1. SbB2CO6 (P1): r2SCAN+rVV10 maximum magnetic moment on an individual atom 0.13 μB, magnetization 0.00 T, ferromagnetic stabilization energy relative to the lowest competing magnetic order 53 meV per magnetic atom
2. PtRuO4 (I41md): LAK maximum magnetic moment on an individual atom 1.00 μB, magnetization 0.00 T, ferromagnetic stabilization energy relative to the lowest competing magnetic order -132 meV per magnetic atom
3. Ta3Fe2Si (P-1): r²SCAN maximum magnetic moment on an individual atom 2.39 μB, magnetization 0.00 T, unsigned degree of spin polarisation at EF 0.00 %, ferromagnetic stabilization energy relative to the lowest competing magnetic order -33 meV per magnetic atom
4. LaCoGe2 (Cmcm): r²SCAN maximum magnetic moment on an individual atom 1.05 μB, magnetization 0.00 T, unsigned degree of spin polarisation at EF 0.00 %, ferromagnetic stabilization energy relative to the lowest competing magnetic order -33 meV per magnetic atom
5. Y4FeAs4O (P21/m): r2SCAN+rVV10 (remark: the magnetic order is undecided) maximum magnetic moment on an individual atom 3.01 μB, magnetization 0.00 T, unsigned degree of spin polarisation at EF 0.00 %, ferromagnetic stabilization energy relative to the lowest competing magnetic order -63 meV per magnetic atom
6. CaCu2(BO3)2 (I-42m): r2SCAN+U maximum magnetic moment on an individual atom 0.69 μB, magnetization 0.00 T, ferromagnetic stabilization energy relative to the lowest competing magnetic order -10 meV per magnetic atom
7. SrCrSnAs2 (Pbcm): r2SCAN+rVV10 maximum magnetic moment on an individual atom 3.00 μB, magnetization 0.00 T, unsigned degree of spin polarisation at EF 0.00 %, ferromagnetic stabilization energy relative to the lowest competing magnetic order -20 meV per magnetic atom
8. Ta3WMoB5O20 (I41md): HSE (remark: the magnetic order is undecided) maximum magnetic moment on an individual atom 0.56 μB, magnetization 0.00 T, ferromagnetic stabilization energy relative to the lowest competing magnetic order -39 meV per magnetic atom
9. YBiIrO5 (P-1): r2SCAN+rVV10 maximum magnetic moment on an individual atom 0.31 μB, magnetization 0.00 T
10. Zr9CoPd9Pb8Bi (P31m): r²SCAN (remark: the magnetic order is undecided) maximum magnetic moment on an individual atom 1.83 μB, magnetization 0.04 T, unsigned degree of spin polarisation at EF 8 %, ferromagnetic stabilization energy relative to the lowest competing magnetic order 0.0 meV per magnetic atom
11. NiZrSe5 (P21/m): r2SCAN+rVV10 (remark: the magnetic order is undecided) maximum magnetic moment on an individual atom 0.27 μB, magnetization 0.01 T, unsigned degree of spin polarisation at EF 52 %, ferromagnetic stabilization energy relative to the lowest competing magnetic order 0.0 meV per magnetic atom
12. TlFeCO4 (P4/nmm): r2SCAN+U maximum magnetic moment on an individual atom 3.74 μB, magnetization 0.00 T, ferromagnetic stabilization energy relative to the lowest competing magnetic order -13 meV per magnetic atom
13. Fe3O4 (I41/amd): r2SCAN+U maximum magnetic moment on an individual atom 4.00 μB, magnetization 0.91 T, ferromagnetic stabilization energy relative to the lowest competing magnetic order -104 meV per magnetic atom [expt.: Fe3O4 (Fd-3m): ordered moment 3.7 μB (powder, for Fe, 298 K, B (octahedral) site, room temperature uncertain); Fe3O4 (magnetite, Fd-3m): saturation magnetisation 0.6 T (saturation)]
14. Cs2K2Tc2O3(PO4)2 (R-3m): HSE maximum magnetic moment on an individual atom 1.36 μB, magnetization 0.00 T
15. BaVO3 (P63/mmc): r²SCAN (remark: the magnetic order is undecided) maximum magnetic moment on an individual atom 1.34 μB, magnetization 0.00 T, unsigned degree of spin polarisation at EF 0.00 %
16. FeScAlCrTe6 (P21/c): r2SCAN+rVV10 maximum magnetic moment on an individual atom 3.46 μB, magnetization 0.00 T, ferromagnetic stabilization energy relative to the lowest competing magnetic order -85 meV per magnetic atom
17. MgTa2Mn (P4/nmm): r²SCAN (remark: the magnetic order is undecided) maximum magnetic moment on an individual atom 3.29 μB, magnetization 0.04 T, unsigned degree of spin polarisation at EF 2 %, ferromagnetic stabilization energy relative to the lowest competing magnetic order 0.0 meV per magnetic atom
18. Mn2NiGe2 (P-6m2): r²SCAN maximum magnetic moment on an individual atom 3.63 μB, magnetization 0.00 T, unsigned degree of spin polarisation at EF 0.00 %, ferromagnetic stabilization energy relative to the lowest competing magnetic order -41 meV per magnetic atom
19. Mo2FeCoIrPt3 (P4mm): r²SCAN (remark: the magnetic order is undecided) maximum magnetic moment on an individual atom 3.25 μB, magnetization 0.00 T, unsigned degree of spin polarisation at EF 0.00 %, ferromagnetic stabilization energy relative to the lowest competing magnetic order -10 meV per magnetic atom
20. Mo3Te5 (P-1): r2SCAN+rVV10 (remark: the magnetic order is undecided) maximum magnetic moment on an individual atom 0.16 μB, unsigned degree of spin polarisation at EF 52 %, ferromagnetic stabilization energy relative to the lowest competing magnetic order 0.0 meV per magnetic atom
21. V3S4 (Pnnm): r²SCAN maximum magnetic moment on an individual atom 2.03 μB, magnetization 0.00 T, ferromagnetic stabilization energy relative to the lowest competing magnetic order -108 meV per magnetic atom
22. Mn3Fe8O16 (P2): r2SCAN+U maximum magnetic moment on an individual atom 4.07 μB, magnetization 0.51 T, ferromagnetic stabilization energy relative to the lowest competing magnetic order -248 meV per magnetic atom
23. Sc2IrO6 (P-31m): r2SCANh (remark: the magnetic order is undecided) maximum magnetic moment on an individual atom 1.09 μB, magnetization 0.00 T, ferromagnetic stabilization energy relative to the lowest competing magnetic order -117 meV per magnetic atom
24. BaTiO (P4/nmm): r²SCAN maximum magnetic moment on an individual atom 0.52 μB, magnetization 0.00 T, unsigned degree of spin polarisation at EF 0.00 %, ferromagnetic stabilization energy relative to the lowest competing magnetic order -55 meV per magnetic atom
25. AlTiSe3 (Pm): r2SCAN+rVV10 (remark: the magnetic order is undecided) maximum magnetic moment on an individual atom 0.84 μB, magnetization 0.10 T, ferromagnetic stabilization energy relative to the lowest competing magnetic order 0.0 meV per magnetic atom
26. PdGeF6 (Fm-3m): HSE maximum magnetic moment on an individual atom 1.53 μB, magnetization 0.00 T, ferromagnetic stabilization energy relative to the lowest competing magnetic order -18 meV per magnetic atom
27. In2IrO6 (P312): r²SCAN maximum magnetic moment on an individual atom 1.04 μB, magnetization 0.00 T, ferromagnetic stabilization energy relative to the lowest competing magnetic order -91.9 meV per magnetic atom
28. VPd2 (C2/c): r²SCAN maximum magnetic moment on an individual atom 1.68 μB, magnetization 0.00 T, unsigned degree of spin polarisation at EF 0.00 %, ferromagnetic stabilization energy relative to the lowest competing magnetic order -101 meV per magnetic atom
29. Lu3Fe6Ge2SiC3 (Cmcm): r²SCAN maximum magnetic moment on an individual atom 1.85 μB, magnetization 0.00 T, unsigned degree of spin polarisation at EF 0.00 %, ferromagnetic stabilization energy relative to the lowest competing magnetic order -143 meV per magnetic atom
30. Sr2Fe2O5 (Ima2): r2SCAN+U maximum magnetic moment on an individual atom 3.89 μB, magnetization 0.00 T, ferromagnetic stabilization energy relative to the lowest competing magnetic order -238 meV per magnetic atom [expt.: Sr2Fe2O5 (Pnma): ordered moment 4.5 μB (for Fe, 77 K)]
31. FeGaGe2 (P-3m1): r²SCAN maximum magnetic moment on an individual atom 2.20 μB, magnetization 0.00 T, unsigned degree of spin polarisation at EF 0.00 %, ferromagnetic stabilization energy relative to the lowest competing magnetic order -23 meV per magnetic atom
32. Cu3SiO3 (P1): r²SCAN maximum magnetic moment on an individual atom 0.60 μB, magnetization 0.00 T, unsigned degree of spin polarisation at EF 2 %